First-principles data

Within rev-vdW-DF2, the reaction cyclo[C(CHCH2)CHCH(O)CHCHCH]* → cyclo[C(CCH2)CHCH(O)CHCHCH]* + H* on Mo(111) is found to have a transition-state C–H bond length for the bond being broken of 1.64 angstrom, a ν‡ (magnitude of the imaginary frequency, fixed slab) of 1125 cm^-1, a net charge on the adsorbate at the saddle point (Bader partitioning) of -2.25 e and a ZPE(TS) − ZPE(reactant state) of -0.17 eV.

cyclo[C(CHCH2)CHCHCHCH]* ⟶ cyclo[C(CHCH)CHCHCHCH]* + H* on RuAl(100) with Al termination was studied in harmonic transition-state theory on RPBE//rev-vdW-DF2, where its log10 kf(200 °C) in s⁻¹ equals -0.9, its log10 kf(300 °C) in s⁻¹ equals 1.6, its log10 kf(400 °C) in s⁻¹ equals 3.4 and its log10 of the reverse reaction rate per site in s⁻¹ at unit coverages and 300 °C equals 5.4.

Within HSE06-D3(BJ), the band of the bend of OH bonded to two Al (mixed with the rock of CH3 bonded to Si; the 2nd highest in wavenumber of 3 such; 2 modes per cell) at the reacting site after the step O-H* + SiMe3Cl → O-SiMe3* + HCl on hydroxylated α-Al2O3(0001) surface with 15.3 bridging OH groups per nm² (supercell cross-section 1.4 nm²) (remark: such values missed their lab check in r2SCAN+rVV10; the product may have lower forms) is found to have an intensity-weighted centroid of the harmonic frequencies of 864 cm^-1.

Within transition-state theory on optB88-vdW//r²SCAN+rVV10, the reaction OH* + aniline → NHPh* + H2O on hydroxylated w-ZnO(0001) with 5.6 bridging OH nm⁻² (cell footprint 1.08 nm², gas pressure set to 10 Pa) (remark: r2SCAN+rVV10 missed its lab check on sticking probabilities; includes a rearrangement of the surface; no saddle was found; the polar slab has an unscreened field) is found to have a log10 of the site-normalised net rate (s⁻¹) at 150 °C, parallel reactions not considered of 1.8, a log10 of the site-normalised net rate (s⁻¹) at 250 °C, parallel reactions not considered of 4.1, a log10 of the site-normalised net rate (s⁻¹) at 350 °C, parallel reactions not considered of 4.0 and a log10 of the site-normalised net rate (s⁻¹) at 450 °C, parallel reactions not considered of 3.8.

Within ωB97M-V/C-PCM//B3LYP-D4, the reaction in which H2O2 in water oxidizes the indium–arsenic bond of the InAs model cluster InCl2(H2O)-AsH2 (3 additional explicit water molecules, 1 M etchant, stepwise oxidation) (remark: this method missed its lab check; includes the metal's uptake of water; the metal may hold too few waters) is found to have a relative Gibbs energy of the pre-reactive complex (25 °C, separated reactants as zero) of 17.3 kJ/mol, a Gibbs energy of the intermediate relative to the separated reactants (with the bond whole and no new group other than water on the metal after the oxidant has split, 25 °C) of -231.9 kJ/mol and a relative free energy of the product complex (PC) at 25 °C, with the sum of the isolated reactants set to zero of -258.7 kJ/mol.

Se-doped InP (F-43m, 6.25% of P sites substituted, 1.2×10²¹ cm⁻³) (periodically arranged neutral impurities, cell dimensions from r2SCAN+rVV10 for the undoped crystal, no spin-orbit interaction) was studied in HSE06 on r²SCAN geometries (remark: not checked against measurements; the sampled k-points may miss some valleys), where its εF − εc for the undoped host with a jellium background at matched electron concentration equals 1.104 eV.

Within scalar-relativistic Hartree-Fock, an isolated pair of neutral Co and Te atoms (lowest electronic state found, classical scattering by the repulsive part of the potential, by centre-of-mass energy) (remark: not checked against measurements) is found to have a diffusion cross-section Q⁽¹⁾ at E = 100 eV of 4.54 Å², a diffusion cross-section Q⁽¹⁾ at E = 300 eV of 2.84 Å², a diffusion cross-section Q⁽¹⁾ at E = 1000 eV of 1.52 Å² and a diffusion cross-section Q⁽¹⁾ at E = 3000 eV of 0.802 Å².

the reaction CH3C(C)CH* → CH3C(C)C* + H* on Ni(111) was studied in rev-vdW-DF2 (remark: this method missed its lab check), where its transition-state energy relative to the adsorbed reactant equals 0.75 eV.